DFT results

Crystal	Space group	System	Method	Remark	Result
2×1-reconstructed (100) face of silicon with one hydrogen atom chemisorbed on every dimer atom	-	band of the Ir-Si stretch of Si bonded to Ir and three Si (mixed with the motion of the slab's own bonds; one mode per cell) at the reacting site after the step Si-H* + Ir(acac)3 → Si-Ir(acac)2* + Hacac, cell covering 1.2 square nanometres	DFT (PBEsol)	the product may have lower forms	average length of the stretching bonds 2.314 Å
gaseous Mo(CO)4(py)⁺	-	cation of: tetracarbonyl(pyridine)molybdenum	ωB97M-V//ωB97X-D3(BJ)	-	lowest-energy spin multiplicity 2
monoclinic ZrO2	No. 14	Ca-Si pair (Ca_Zr–Si_Zr), q = -1, S = 1/2, approximately C1 symmetry	r2SCAN on HSE06 geometries	this charge is never the stable one	combined contribution of all calcium atoms to the net spin magnetisation 0.01 electrons; combined contribution of all oxygen atoms to the net spin magnetisation 1.02 electrons; combined contribution of all silicon atoms to the net spin magnetisation 0.00 electrons; combined contribution of all zirconium atoms to the net spin magnetisation -0.02 electrons
Al(CH3CH(CH2)CH3)2(dmap) adsorbed on Al-terminated Ni2Al3(10-11)	-	dmap: 1-dimethylamino-2-propoxide	detailed balance with unit sticking on rev-vdW-DF2	this method missed its lab check on binding energies	common logarithm of the desorption rate coefficient k_des in s⁻¹ at 200 °C -1.2; common logarithm of the desorption rate coefficient k_des in s⁻¹ at 300 °C 2.4; common logarithm of the desorption rate coefficient k_des in s⁻¹ at 400 °C 4.9
a-GaZnO (Ga:Zn = 1:5)	-	Zn atom (neighbours O at 1.91, 1.92 and 1.98 Å; nearest metal Zn at 2.60 Å; 1.93 Å from the defect) at an O vacancy holding one H (charge 0; as H on metal; the missing O was bonded to 4 Zn; nearest metals Zn at 1.9 Å, Zn at 1.9 Å, Zn at 2.2 Å, Zn at 2.7 Å and Zn at 2.9 Å)	DFT (r2SCAN)	not checked against measurements; a learned potential made the glass; it may ionize in a larger cell; the isotropic part lacks core polarization; this form is never the stable one in HSE06	isotropic value of the ⁶⁷Zn hyperfine A tensor 219 MHz; ⁶⁷Zn hyperfine coupling Axx (smallest-magnitude principal value) 207 MHz; ⁶⁷Zn HFC tensor principal value of intermediate magnitude 211 MHz; principal value of A(⁶⁷Zn) with the largest magnitude 237 MHz
an O vacancy with added S near the interface of amorphous HfO2 on amorphous InGaZnO4	-	5.7 Å into the amorphous HfO2 from interface 1	DFT (r2SCAN)	one site in one model; a lower structure may be missing; the passivant doesn't stay bonded at the defect; includes a wider rearrangement of the stack; an unsure charge correction; not checked against measurements	energy required to remove the S atom to a free atom, with the Fermi level at the VBM of amorphous InGaZnO4 10.56 eV; binding energy with respect to atomic S (positive = exothermic binding) at EF = EV + Eg/2 of amorphous InGaZnO4 7.54 eV; dissociation energy for release of a free S atom, EF = E_CBM of a-InGaZnO4 4.52 eV
hexagonal SiC (4H, P6₃mc) containing 7.6×10²⁰ Ti atoms/cm³ in place of 1.56% of the C atoms	-	uncharged dopants in a regular array, each on a quasi-cubic site next to 4 silicon atoms, r2SCAN lattice as before doping, mirror-only site symmetry, SOC ignored	TASK on r2SCAN geometries	not checked against measurements	calculated lowest in-gap impurity band centre, E − E_VBM 1.14 eV; calculated lowest in-gap impurity band, lower edge relative to the valence band maximum 1.00 eV; calculated upper edge of the lowest in-gap impurity band above the VBM 1.29 eV; occupancy of the lowest-energy impurity band lying in the gap 100 %; Ti character of the lowest in-gap impurity band 45 %; weight on Ti neighbor sites of the lowest-lying impurity band in the gap 23 %
interstitial H in the SiO2/Si(001) interface region	-	0.5 Å into Si, measured from interface 1, 2 Si bonds (q = +1), 1 Si bonds (q = -1)	hybrid DFT (HSE06)	one site in one model; this method missed its lab check	A_iso(29Si) of the atom with the highest spin population, q = 0 -243.0 MHz